Computed values

| Crystal | Space group | Theory | Magnetic moment per atom [μB per atom] |
|---|---|---|---|
| BeB$_2$S$_4$ | No. 7 | r2SCAN | 0.00 |